Computed values

PET-MAD-S 1.6 (machine-learned potential) predicts that orthorhombic Ba₂Zn₄AlGaCd₂ (space group Amm2, No. 38) has a K_0 of 43 GPa.
DFT-PBEsol gives cubic Ta₃Ga (space group Pm-3n, No. 223) a K_0 of 196 GPa.
DFT-PBEsol gives trigonal SnGeTiO₆ (space group P312, No. 149) a K_0 of 208 GPa.
DFT-PBEsol predicts that tetragonal Mg₄CdS₅ (space group I-4m2, No. 119) has a K_0 of 59 GPa.
vdW-DF-cx predicts that cubic Ti₃TaO (space group Pm-3m, No. 221) has a K_0 of 183 GPa.
DFT-HSE06 predicts that LuAgO (space group P4/nmm) has a K_0 of 74 GPa.
DFT-PBEsol predicts that rhombohedral GaInS₂ (space group R-3m, No. 166) has a K_0 of 60 GPa.
DFT-PBEsol gives cubic CaLaAuZn (space group F-43m, No. 216) a K_0 of 59 GPa.
DFT-PBEsol gives orthorhombic VPd₂Au (space group Fmmm, No. 69) a K_0 of 198 GPa.
MACE-MPA-0 (machine-learned potential) gives hexagonal Y₃NiCu₂Al₃ (space group P-62m, No. 189) a K_0 of 77 GPa.
SevenNet-0 (machine-learned potential) gives tetragonal Ta₂NiAu (space group P4mm, No. 99) (remark: doubtful: it relaxed to a cell whose proportions differ from the given one's by over 8%) a K_0 of 203 GPa.
PET-OMAD-S+D3(BJ) (machine-learned potential) predicts that Ba2CaH6 (space group Fm-3m) has a K_0 of 29 GPa.
DFT-r2SCAN predicts that hexagonal tin monoarsenide (space group P6₃/mmc, No. 194) has a K_0 of 69 GPa.
DFT-r2SCAN gives rhombohedral Sn₄GeSe₅ (space group R-3m, No. 166) a K_0 of 55 GPa.
MACE-MPA-0 (machine-learned potential) gives rhombohedral LaYBi₂ (space group R-3m, No. 166) a K_0 of 49 GPa.
DFT-PBEsol gives tetragonal ZrSnTe (space group P4/nmm, No. 129) a K_0 of 93 GPa.
DFT-PBEsol predicts that rhombohedral Ta₂V₃Cr (space group R-3m, No. 166) has a K_0 of 226 GPa.
PET-OMat-S (machine-learned potential) gives rhombohedral WAu₄ (space group R-3m, No. 166) a K_0 of 156 GPa.
SevenNet-0 (machine-learned potential) predicts that rhombohedral KScC₂O₆ (space group R-3, No. 148) has a K_0 of 42 GPa.
AFQMC predicts that zinc-blende aluminium nitride has a K_0 of 203 GPa. As measured, AlN (wurtzite, P63mc) has a bulk modulus of 211 GPa.
rVV10 gives monoclinic Hf₃S₅Se (space group Cm, No. 8) a K_0 of 38 GPa.
DFT-PBEsol predicts that orthorhombic Mo₂Ru₃Ag₃ (space group Amm2, No. 38) has a K_0 of 197 GPa.
PET-OMAD-S (machine-learned potential) gives cubic CuInSn (space group F-43m, No. 216) a K_0 of 65 GPa.
DFT-PBEsol gives tetragonal MgHgSiGeAs₄ (space group I-4, No. 82) a K_0 of 62 GPa.